simulation model 2 of a non-crystalline SiO2 layer over non-crystalline InGaZnO4, O atom (bonded to 1 H at 0.98 Å and 1 Si at 1.66 Å with an angle of 114°; bonded to the added H; 0.5 Å into the amorphous InGaZnO4 from the interface) at an O vacancy with added H (charge +3; 0.4 Å into the amorphous InGaZnO4 from the interface) in a stack
functional: HSE06 ΔSCF
remark: atoms' shifts narrowly missed their lab check; one small model of the interface; includes a wider rearrangement of the stack; atoms move off their sites; the passivant doesn't stay bonded at the defect
ΔBE (O 1s, same atom, with defect minus without): 2.91 eV

amorphous SiO2 with 2.1 OSiMe3 and 2.1 OH per nm², O atom (in O4Ru; bonded to Ru, and to Si of the surface) of reacted RuO4 (turned into CH3O4Ru (with CH3 from the slab, on Si)), coverage 0.69 per nm²
functional: HSE06 ΔSCF on r²SCAN+rVV10 geometries
remark: not checked against measurements; one small patch, and a learned potential made the glass; the surface is metastable, as it has a lower form; other products may be lower
O 1s XPS chemical shift referenced to the O atom bonded to Ru in the free RuO4 molecule: -2.97 eV